DFT results

Cr₂CN (P-6m2, No. 187), SL with (m, n) = (1, 1) by r2SCAN-L -> calculated band gap Eg 0.00 eV
Sc₂Co₃Ir₃B₄ (P6/mmm, No. 191), SL with (m, n) = (2, 2) by PET-OMat-S (machine-learned potential) -> V/N 11.8 Å³/atom
TaPtSe₄ (P-3m1, No. 164), SL with (m, n) = (1, 1) by HSE06+D3(BJ) -> calculated band gap Eg 0.00 eV
Ba₃SSe₂ (P-3m1, No. 164) by HSE06 -> V/N 35.2 Å³/atom
LiLuPdSi (F-43m, No. 216) by GGA-PBEsol (remark: doubtful) -> average ε∞ 19.91, zero-frequency electronic refractive index (directional average) 4.462
CsLaCdS₃ (Cmcm, No. 63) by AM05 (remark: doubtful: it includes the strain energy of another functional's geometry) -> ΔEf -1.58 eV atom⁻¹
LaAlY₂Ag₄ (P4/mmm, No. 123), SL with (m, n) = (1, 1) by rSCAN (remark: doubtful: it includes the strain energy of another functional's geometry) -> ΔEf -0.21 eV atom⁻¹
Hf₂TiN (Cmmm, No. 65) by PET-OMAD-S (machine-learned potential) -> V/N 16.0 Å³/atom
La₄Pd₄CuAg (Pmma, No. 51), SL with (m, n) = (2, 2) by GGA-PBEsol -> near-Fermi-level density of states (DOS, window half-width ≈ 0.4 eV) 0.722 states/eV per atom
BaSr₃In₄As₂P₂ (I4mm, No. 107), SL with (m, n) = (1, 1) by HISS -> V/N 31.1 Å³/atom
Co2InS2 (I4/mmm) by GGA-PBEsol -> density 5.982 g/cm³, average nearest-neighbor distance 2.382 Å, lattice parameter a 3.626 Å, mean separation ⟨d⟩ between cobalt and its 4 closest neighbors 2.176 Å
Zr₆MnInBi (P-6, No. 174) by r²SCAN -> near-Fermi-level density of states (DOS, window half-width ≈ 0.4 eV) 1.013 states/eV per atom
IrCoGe (P4/nmm, No. 129) by MS2 -> electron spin polarization in an energy window around EF -57.57 %, highest spin moment of any atom 1.572 Bohr magnetons
Ni3C (R-3c) by GGA-PBEsol -> ΔEf 0.01 eV atom⁻¹; vs observed: Ni3C (hexagonal, R-3c): formation enthalpy = 36 kJ/mol (298 K)
Ta₃W₃Au₂ (R32, No. 155), SL with (m, n) = (1, 1) by GGA-PBEsol -> transverse elastic wave velocity in the polycrystal 2.120 km/s, elastic-constant Debye temperature TD 278.3 K
HfZr3Ti3In (P3m1), 2 + 2 superlattice by r²SCAN -> near-Fermi-level density of states (DOS, window half-width ≈ 0.4 eV) 1.019 states/eV per atom
YCu3As2 (P-3m1) by LDA -> ΔEf -0.52 eV atom⁻¹
CoCuF₄ (Cmmm, No. 65), SL with (m, n) = (1, 1) by r²SCAN -> net magnetic moment μ 0.67 μB/atom
Sr₂MgZnP₂F₂ (P-4m2, No. 115), SL with (m, n) = (1, 1) by mBJ -> energy at which optical absorption first reaches 10 per micrometre 3.713 eV, 589 nm reflectivity 18.50 %, n(589 nm) 2.510, extinction coefficient k at 589 nm 0.000, n(193 nm) 1.265, extinction coefficient k at 193 nm 2.276
HgZn₂SeTe₂ (C222, No. 21) by HISS (remark: doubtful) -> calculated band gap Eg 0.49 eV
NdPt₂Si₂ (I4/mmm, No. 139) by mBEEF -> ΔEf -0.94 eV atom⁻¹
Fe2Pt3Co (P4/mmm) by PET-OMat-S (machine-learned potential) -> bulk modulus 177 GPa
Ta3Fe2 (I4/mmm) by GGA-PBEsol -> net magnetic moment μ 0.62 μB/atom
Co₂Cu₃Pd₃ (Pmmm, No. 47), SL with (m, n) = (1, 1) by r²SCAN -> near-Fermi-level density of states (DOS, window half-width ≈ 0.4 eV) 0.681 states/eV per atom, electron spin polarization in an energy window around EF -59.77 %, highest spin moment of any atom 2.232 Bohr magnetons